Task: estimate the PBEsol on HSE06 geometries result for the Al_Zr–N_O complex in baddeleyite (zirconia) (charge +1, spin 1/2, on the O site with 3 Zr at a mean 2.09 Å, about C1 symmetry, nucleus: Zr with 6 O at 2.03 to 2.30 Å and 1 N at 2.24 Å, 2.24 Å from the atom with the most spin) (remark: this charge is never the stable one; the isotropic part is numerically unsure by about 3 MHz; the isotropic part lacks core polarization).
Answer: a_iso(⁹¹Zr) 7.45 MHz

Task: estimate the HSE result for Al on Si's site next to N on O's site in ZrSiO4 (space group I41/amd) (charge +3, spin 1/2, about C1 symmetry, nucleus: Zr with 8 O at 2.02 to 2.44 Å, 3.31 Å from the atom with the most spin) (remark: the isotropic part is numerically unsure by about 3 MHz; the isotropic part lacks core polarization).
Answer: a_iso(⁹¹Zr) -13.7 MHz

Task: estimate the HSE result for Y on Zr's site next to interstitial H in HfZrO4 (space group Pc) (polar orthorhombic phase, Hf and Zr in alternate (001) planes, charge -1, spin 1/2, about C1 symmetry, nucleus: Zr with 7 O at 2.11 to 2.28 Å and 1 H at 2.50 Å, with the most spin) (remark: hardly checked against measurements for such a metal; this charge is never the stable one; much of the isotropic part may be the PAW potential's error; the isotropic part is numerically unsure by about 3 MHz; the orbital term is left out, and may be large; the isotropic part lacks core polarization).
Answer: a_iso(⁹¹Zr) 43.1 MHz

Task: estimate the PBEsol on HSE06 geometries result for N on O's site next to Zr on Hf's site in monoclinic HfO2 (space group P21/c) (charge +2, spin 1/2, on the O site with 3 Hf at a mean 2.08 Å, about C1 symmetry, nucleus: Zr with 6 O at 2.04 to 2.28 Å and 1 N at 2.15 Å, part of the defect, 2.15 Å from the atom with the most spin) (remark: the isotropic part is numerically unsure by about 3 MHz; the isotropic part lacks core polarization).
Answer: a_iso(⁹¹Zr) 2.53 MHz